Simulation summary

[GGA-PBEsol] Li3TaNb2Co3Al3 (space group Imm2), Imm2-type order, 33% pairs of dissimilar atoms: energy relative to the Imm2 order with 100% unlike pairs = 144.7 meV/atom